Computed values

With r2SCAN+rVV10, we obtain for C19H13IN2O2 in P21 an electron effective mass m* of 18.00 mₑ.
With hybrid DFT (HSE06), we obtain for HfCs2Cl2F4 in C2/m, #12 a calculated electronic band gap of 7.32 eV.
With DFT (r2SCAN), we obtain for Zn3MgSc in Cmcm, #63 an Im ε_inter at ħω = 0.5 eV of 86, an Im ε_inter at ħω = 0.75 eV of 49, an Im ε_inter at ħω = 1 eV of 45, an Im ε_inter at ħω = 1.25 eV of 34, an Im ε_inter at ħω = 1.5 eV of 28 and an Im ε_inter at ħω = 2 eV of 16.
Calculations on AlZn2Pt3 in P-3m1, #164 with DFT (r2SCAN) yield an avg. Bader charge (Pt) of -1.18 e, an avg. Bader charge (Zn) of 0.68 e and an avg. Bader charge (Al) of 2.18 e.
With DFT (r2SCAN), we obtain for MgPtSn2 in Cmcm an elastic constant C11 of 138 GPa, an elastic constant C12 of 67.1 GPa, an elastic constant C13 of 60.6 GPa, an elastic constant C22 of 144 GPa, an elastic constant C23 of 60.7 GPa and an elastic constant C33 of 135 GPa.
Calculations on Tl3Ge2Cl7 in I4/mmm with r2SCAN+rVV10 shifted to the HSE06 gap yield a calculated offset of the absorption onset above the band gap of 0.00 eV, an optical absorption edge at 10 μm⁻¹ (direct transitions only) of 2.47 eV, a direct absorption coefficient at 589 nm of 6.2 per μm and an ideal solar conversion efficiency of a 0.5 micron thick PV cell without phonon-assisted absorption of 28.7 %.
Calculations on WPt6Cu in P4/mmm with DFT (r2SCAN) yield an unscreened intraband plasma energy of 3.63 eV, a lowest principal unscreened plasma frequency of 3.37 eV, a percentage of solar radiation absorbed by an opaque slab of 32 %, a daylight transmission at 10 nm thickness of 7 %, a width of the energy range where the principal components of Re ε differ in sign of 0.00 eV and a ⟨ε2^inter⟩ (800–2500 nm) of 56.
Calculations on GaZn4Y5 in P4/mmm, #123 with DFT (r2SCAN) yield a bulk elastic modulus of 67 GPa.